First-principles data

Compound & Symmetry & measured & Theory & ΔE$_f$ [eV atom⁻¹] \\
\hline
Ag$_3$NaS$_2$ & R$\bar{3}$m, rhombohedral & - & DFT (r2SCAN) & -0.45 \\
CoCl$_2$ (cobalt chloride) & P4$_2$/nmc, tetragonal & CoCl2 (R-3m): formation enthalpy -310.2 kJ/mol (298 K) & r2SCAN+U & -1.02 \\
Mn$_{16}$Nb$_6$Si$_7$ & Fm$\bar{3}$m, cubic & - & DFT (r2SCAN) & -0.30 \\
MnRe$_2$O$_8$ (manganese(II) perrhenate) & C2/m, monoclinic & - & r2SCAN+U+rVV10 & -1.89 \\